- Na5PS in P4/mmm: SOGGA (remark: doubtful) direction-averaged optical dielectric constant 6.336, directionally averaged long-wavelength refractive index 2.517
- BiIn6Ba2Sb in No. 38: PET-OMat-S (machine-learned potential) (remark: doubtful: it relaxed to a cell whose proportions differ from the given one's by over 8%) compression modulus 30 GPa
- Mo3Ir in Pm-3n: r²SCAN-L volume 15.5 Å³ per atom
- SrMnIrAs2 in F222: WC magnetic moment per atom 0.00 μB/atom